First-principles data

Compound	Space group	Case	Functional	Calculated band gap [eV]
Se3S	C2	C2 order with 0% unlike pairs	EV93	1.7
C22H4F8O2	P-1, no. 2	-	HISS	2.8
PdTe5	C2/m, no. 12	biaxial ε∥ = -2%, (001) plane	WC	0.0
Na2SiN2	C2/m, no. 12	in the Na2CN2 lattice	HSE06	2.1
Ti6RuPd	Pm-3, no. 200	-	HSE06	0.0
SrMnSb2	P4/nmm, no. 129	-	HSE06	0.0
AlAsSiS	P3m1	-	sX-LDA	1.4
Au5Cd4	I4/mmm	-	PBEsol	0.0